First-principles data

bare alpha-Al2O3 (0001), surface Al atom (bonded to 3 O, and to N of the adsorbate; 0.5 Å above the adsorbate-free surface's top heavy atom) beside reacted Ta(NMe2)5 (split into C8H24N4Ta (on Al and O) and C2H6N (on Al)), θ = 0.73 nm⁻²
functional: PBEsol ΔSCF on r²SCAN+rVV10 geometries
remark: its lab check passed, but had no case like this; its calibration, in a metal, may not carry over; other products may be lower
Al 2p3/2 core-level binding energy (CLBE, from the surface's pre-adsorption vacuum level, aligned to one measured peak): 77.25 eV